PBE0-D3(BJ) on r2SCAN+rVV10 geometries run on amorphous WO3, reaction W-O + H2O → W-OH + H-O of one molecule with one W-O bond, at one 1.94 Å bond picked as typical, with the attacked W bonded to 6 O, and the leaving O to 2 W at an angle of 121° to the bond (remark: barely checked against measurements; a learned potential made the glass; its cells are open ones, with large voids; probably about 0.2 eV too low, to judge by coupled cluster on molecules; the search is unsure in glasses with a metal; the highest of 2 saddles; a higher saddle may lie on the way) finished: transition state energy ETS (referenced to the free gas and pristine glass) = 0.46 eV
r2SCAN+rVV10 run on α-cristobalite SiO2(101) with 4.9 NH2 per nm², etch step (*O)2SiF2 + HCl(g) → (*O)SiClF2 + *OH (HCl breaking the Si-O back bond; once the site has reacted with 1 HF), 1.63 nm² cell (remark: this method missed its lab check on barriers; the surface is metastable, as it has a lower form) finished: TS energy relative to isolated reactants = 0.92 eV, reverse barrier from an intermediate = 0.64 eV
r2SCAN+rVV10 run on vitreous SrTiO₃, reaction Ti-O + H2 → Ti-H + H-O of one molecule with one Ti-O bond, single representative site, bond length 1.99 Å, nearest neighbors 5 O for the attacked Ti and 2 Ti and 2 Sr for the leaving O, whose other bonds lie at 86°, 97° and 101° to the breaking bond (remark: barely checked against measurements; a learned potential made the glass; other bonds change too; probably about 0.2 eV too low, to judge by coupled cluster on molecules; the search is unsure in glasses with a metal; reducing the cations instead may be far more favourable) finished: transition state energy ETS (referenced to the free gas and pristine glass) = 1.76 eV
r2SCAN on r2SCAN+rVV10 geometries run on vitreous Si₄O₅N₂, reaction Si-O + HCl → Si-Cl + H-O of one molecule with one Si-O bond, scission of a representative 1.62 Å bond, with 3 O and 1 N around the attacked silicon and 2 Si subtending 124° at the leaving oxygen (remark: barely checked against measurements; a learned potential made the glass; probably about 0.2 eV too low, to judge by coupled cluster on molecules; the attacked bond doesn't fully break) finished: transition state energy ETS (referenced to the free gas and pristine glass) = 2.02 eV, barrier to reaction from the molecule's energetically most favourable state beside the bond = 1.82 eV
rev-vdW-DF2//r2SCAN+rVV10 run on hydroxylated m-HfO₂(1̄11) with 2.3 terminal and 2.3 bridging OH groups per nm², reaction O-H* + SiMe3(NHSiMe3) → O-SiMe3* + SiMe3(NH2) (first ligand exchange), 1.31 nm² slab cell (remark: r2SCAN+rVV10 missed its lab check on barriers; a higher saddle may lie on the way; other bonds change too; the barrier may be largely the molecule's release from another site) finished: ETS relative to separated reactants = -0.16 eV, reverse activation energy from the adsorbed products = 1.69 eV, energetic span of the reaction path, desorption included (largest rise from any state to a later one) = 1.07 eV
PBE0-D3(BJ) on r2SCAN+rVV10 geometries run on amorphous SiOₓ with x = 1.5 (modelled as Si44O66), reaction Si-O + H2 → Si-H + H-O of one molecule with one Si-O bond, at one 1.66 Å bond picked for a low transition state, with the attacked Si bonded to 3 O and 1 Si, and the leaving O to 2 Si at an angle of 121° to the bond (remark: barely checked against measurements; the glass is a bond-switching model; probably about 0.2 eV too low, to judge by coupled cluster on molecules) finished: transition state energy ETS (referenced to the free gas and pristine glass) = 1.91 eV, barrier to reaction from the molecule's energetically most favourable state beside the bond = 2.00 eV
PBE0-D3(BJ) on r2SCAN+rVV10 geometries run on amorphous silicon oxycarbide with 9% C and no H (modelled as Si42C10O64), reaction Si-O + HBr → Si-Br + H-O of one molecule with one Si-O bond, at one 1.67 Å bond picked for a low product, with the attacked Si bonded to 4 O, and the leaving O to 2 Si at an angle of 133° to the bond (remark: barely checked against measurements; the glass is a bond-switching model; probably about 0.2 eV too low, to judge by coupled cluster on molecules) finished: transition state energy ETS (referenced to the free gas and pristine glass) = 0.24 eV, barrier to reaction from the molecule's energetically most favourable state beside the bond = 0.80 eV
r2SCAN on r2SCAN+rVV10 geometries run on non-crystalline SiOCN with 11 atom % H (represented by Si₄₀O₄₀N₁₈C₁₀H₁₄), reaction Si-O + HBr → Si-Br + H-O of one molecule with one Si-O bond, scission of a representative 1.64 Å bond, with 2 O and 2 C around the attacked silicon and 2 Si subtending 120° at the leaving oxygen (remark: barely checked against measurements; the glass is a bond-switching model; probably about 0.2 eV too low, to judge by coupled cluster on molecules; a higher saddle may lie on the way) finished: transition state energy ETS (referenced to the free gas and pristine glass) = 2.43 eV, barrier to reaction from the molecule's energetically most favourable state beside the bond = 1.19 eV
r2SCAN+rVV10 run on a-SiC:H with 42 at.% H (modeled as Si₄₀C₄₄H₆₀), reaction Si-C + CH3OH → Si-OCH3 + H-C of one molecule with one Si-C bond, a 1.89-Å bond chosen so that the product is low in energy, with 4 C on the attacked Si and 1 H plus 3 Si on the leaving C at 84°, 113° and 116° to the bond (remark: barely checked against measurements; the glass is a bond-switching model; probably about 0.2 eV too low, to judge by coupled cluster on molecules) finished: transition state energy ETS (referenced to the free gas and pristine glass) = 1.69 eV, barrier to reaction from the molecule's energetically most favourable state beside the bond = 1.71 eV
r2SCAN+rVV10 run on methylated silica glass (SiCOH) with three Si atoms per methyl group (simulation cell Si₃₀C₁₀O₅₅H₃₀), reaction Si-CH3 + H2S → Si-SH + CH4 of one molecule with one Si-CH3 bond, a single typical 1.84 Å bond between the attacked Si (bound to 3 O, 1 C) and the leaving C (bound to 3 H, 1 Si, angles to the bond 110°, 111°, 111°) (remark: barely checked against measurements; the glass is a bond-switching model; probably about 0.2 eV too low, to judge by coupled cluster on molecules; the saddle has a second imaginary mode) finished: transition state energy ETS (referenced to the free gas and pristine glass) = 2.46 eV, barrier to reaction from the molecule's energetically most favourable state beside the bond = 2.82 eV
rev-vdW-DF2//r2SCAN+rVV10 run on InN(0001)-(2×2):H with N adatoms, reaction NH2(g) + H* → NH3(g) (abstraction by a radical) at a surface N adatom, 1.30 nm² slab cell (remark: r2SCAN+rVV10 missed its lab check on barriers) finished: ETS relative to separated reactants = -0.84 eV, reverse activation energy from the adsorbed products = 0.03 eV
r2SCAN+rVV10 run on borosilicate glass with an atomic ratio B:Si = 4:15 (modeled as Si₃₀B₈O₇₂), reaction B-O + H2 → B-H + H-O of one molecule with one B-O bond, lowest value found among bonds of this type (remark: barely checked against measurements; the glass is a bond-switching model; probably about 0.2 eV too low, to judge by coupled cluster on molecules) finished: transition state energy ETS (referenced to the free gas and pristine glass) = 1.79 eV
rev-vdW-DF2 on r2SCAN+rVV10 geometries run on amorphous LaAlO3, reaction Al-O + NH3 → Al-NH2 + H-O of one molecule with one Al-O bond, at one 1.78 Å bond picked for a low transition state, with the attacked Al bonded to 4 O, and the leaving O to 2 Al and 2 La at angles of 99°, 109° and 136° to the bond (remark: barely checked against measurements; a learned potential made the glass; other bonds change too; probably about 0.2 eV too low, to judge by coupled cluster on molecules; the search is unsure in glasses with a metal; includes a lasting rearrangement of the glass) finished: transition state energy ETS (referenced to the free gas and pristine glass) = 0.64 eV
r2SCAN on r2SCAN+rVV10 geometries run on vitreous CaMgSi₂O₆, reaction Ca-O + NH3 → Ca-NH2 + H-O of one molecule with one Ca-O bond, lowest value found among bonds of this type (remark: barely checked against measurements; a learned potential made the glass; probably about 0.2 eV too low, to judge by coupled cluster on molecules; the search is unsure in glasses with a metal; the attacked bond doesn't fully break) finished: transition state energy ETS (referenced to the free gas and pristine glass) = 0.89 eV
r2SCAN+rVV10 run on vitreous Zn₂SiO₄, reaction Si-O + H2 → Si-H + H-O of one molecule with one Si-O bond, lowest value found among bonds of this type (remark: barely checked against measurements; a learned potential made the glass; probably about 0.2 eV too low, to judge by coupled cluster on molecules; the search is unsure in glasses with a metal; reducing the cations instead may be far more favourable; a higher saddle may lie on the way) finished: transition state energy ETS (referenced to the free gas and pristine glass) = 1.16 eV
RPBE//r2SCAN+rVV10 run on clean Si(001)-(2×1), reaction PH3(g) → PH2* + H* (dissociative adsorption) at neighbouring atoms of two dimers in one row (bare Ge and bare Ge), 2.36 nm² slab cell (remark: r2SCAN+rVV10 missed its lab check on barriers; a state with two lone dangling bonds may have a lower, spin-polarized form) finished: ETS relative to separated reactants = 0.21 eV, backward reaction barrier = 0.86 eV
r2SCAN+rVV10 run on vitreous Ga₂O₃, reaction Ga-O + H2 → Ga-H + H-O of one molecule with one Ga-O bond, representative scissile bond of 1.84 Å, attacked Ga center 5-fold coordinated by O, departing O 3-fold by Ga, angled 99° and 129° from that bond (remark: barely checked against measurements; a learned potential made the glass; other bonds change too; probably about 0.2 eV too low, to judge by coupled cluster on molecules; the search is unsure in glasses with a metal; reducing the cations instead may be far more favourable; the attacked bond doesn't fully break) finished: transition state energy ETS (referenced to the free gas and pristine glass) = 2.11 eV, barrier to reaction from the molecule's energetically most favourable state beside the bond = 2.08 eV
PBE0-D3(BJ) on r2SCAN+rVV10 geometries run on silicon-rich amorphous SiN:H containing 13 at.% hydrogen (modeled as Si₅₂N₅₆H₁₆), reaction Si-N + HBr → Si-Br + H-N of one molecule with one Si-N bond, single representative site, d(Si–N) = 1.75 Å, attacked Si coordination: 1 H + 3 N, leaving N coordination: 3 Si, ∠Si–N–Si = 108° and 133° to the breaking bond (remark: barely checked against measurements; the glass is a bond-switching model; probably about 0.2 eV too low, to judge by coupled cluster on molecules; the highest of 2 saddles) finished: transition state energy ETS (referenced to the free gas and pristine glass) = 2.03 eV, barrier to reaction from the molecule's energetically most favourable state beside the bond = 0.60 eV
r2SCAN+rVV10 run on vitreous TiSi₂O₆, reaction Si-O + H2O → Si-OH + H-O of one molecule with one Si-O bond, at a typical Si–O–Si linkage of 134°, breaking bond 1.61 Å, target Si bonded to 4 O, leaving O to 2 Si (remark: barely checked against measurements; a learned potential made the glass; other bonds change too; probably about 0.2 eV too low, to judge by coupled cluster on molecules; the search is unsure in glasses with a metal; the attacked bond doesn't fully break; counted from a lower form of the glass) finished: transition state energy ETS (referenced to the free gas and pristine glass) = 1.23 eV
HSE06-D3(BJ)//r2SCAN+rVV10 run on hydroxylated rutile SnO₂(110) with 4.7 on-top OH and 4.7 bridging OH per square nanometre, reaction O-H* + GaCl3 → O-GaCl2* + HCl (first ligand exchange), 1.29 nm² slab cell (remark: r2SCAN+rVV10 missed its lab check on barriers; a lower path may exist; sensitive to the slab's thickness) finished: ETS relative to separated reactants = -0.73 eV, reverse activation energy from the adsorbed products = 0.22 eV
rev-vdW-DF2 on r2SCAN+rVV10 geometries run on vitreous GeSe₂, reaction Ge-Se + HF → Ge-F + H-Se of one molecule with one Ge-Se bond, average of 3 typical bonds (remark: barely checked against measurements; a learned potential made the glass; probably about 0.2 eV too low, to judge by coupled cluster on molecules; a higher saddle may lie on the way; at some sites it includes a lasting rearrangement of the glass) finished: transition state energy ETS (referenced to the free gas and pristine glass) = 0.92 eV
PBE0-D3(BJ) on r2SCAN+rVV10 geometries run on vitreous Ta₂O₅, reaction Ta-O + CH3OH → Ta-OCH3 + H-O of one molecule with one Ta-O bond, at a typical Ta–O–Ta linkage of 145°, breaking bond 1.84 Å, target Ta bonded to 6 O, leaving O to 2 Ta (remark: barely checked against measurements; a learned potential made the glass; other bonds change too; probably about 0.2 eV too low, to judge by coupled cluster on molecules; the search is unsure in glasses with a metal; the attacked bond doesn't fully break; includes a lasting rearrangement of the glass; a higher saddle may lie on the way; the search may have missed a lower form) finished: transition state energy ETS (referenced to the free gas and pristine glass) = 1.95 eV
r2SCAN+rVV10 run on organosilicate glass (SiCOH) with CH2 as a quarter of its bridges (modelled as Si32C16O48H32), reaction Si-C + CH3OH → Si-OCH3 + H-C of one molecule with one Si-C bond, at one 1.86 Å bond picked for a low transition state, with the attacked Si bonded to 3 O and 1 C, and the leaving C to 2 H and 2 Si at angles of 110°, 110° and 112° to the bond (remark: barely checked against measurements; the glass is a bond-switching model; probably about 0.2 eV too low, to judge by coupled cluster on molecules) finished: transition state energy ETS (referenced to the free gas and pristine glass) = 1.23 eV, barrier to reaction from the molecule's energetically most favourable state beside the bond = 1.75 eV
HSE06-D3(BJ)//r2SCAN+rVV10 with a CCSD(T) cluster correction run on H-terminated Si(110) (one H per surface Si atom), etch step (*Si)(*SiH)2Si• + FNO(g) → (*Si)(*SiH)2SiF + NO(g) (the dangling bond taking F from FNO), periodic slab with a lateral area of 1.25 nm² (remark: this method missed its lab check on barriers; other bonds change too; semilocal DFT tends to lower or remove radicals' barriers) finished: TS energy relative to isolated reactants = -0.84 eV
HSE06-D3(BJ)//r2SCAN+rVV10 run on β-Si₃N₄(0001) bearing 6.0 NH₂ groups and 6.0 NH groups per nm², reaction N-H* + SiCl4 → N-SiCl3* + HCl (first ligand exchange), 1.50 nm² slab cell (remark: r2SCAN+rVV10 missed its lab check on barriers; a lower path may exist) finished: ETS relative to separated reactants = -0.25 eV, reverse barrier (from the adsorbed state) = 0.39 eV
PBE0-D3(BJ) on r2SCAN+rVV10 geometries run on amorphous Hf2Si2O5N2, reaction Si-O + HBr → Si-Br + H-O of one molecule with one Si-O bond, lowest found in a search over such bonds (remark: barely checked against measurements; a learned potential made the glass; probably about 0.2 eV too low, to judge by coupled cluster on molecules; the search is unsure in glasses with a metal; the molecule may have easier ways to react; the attacked bond doesn't fully break) finished: transition state energy ETS (referenced to the free gas and pristine glass) = 0.72 eV
PBE0-D3(BJ) on r2SCAN+rVV10 geometries run on vitreous HfSiO₄, reaction Hf-O + HBr → Hf-Br + H-O of one molecule with one Hf-O bond, for a single site chosen for its low-energy transition state, bond length 1.99 Å, the Hf under attack bound to 5 O and the departing O to 1 Si and 1 Hf at 109° to that bond (remark: barely checked against measurements; a learned potential made the glass; probably about 0.2 eV too low, to judge by coupled cluster on molecules; the search is unsure in glasses with a metal; the attacked bond doesn't fully break) finished: transition state energy ETS (referenced to the free gas and pristine glass) = -0.22 eV, barrier to reaction from the molecule's energetically most favourable state beside the bond = 0.32 eV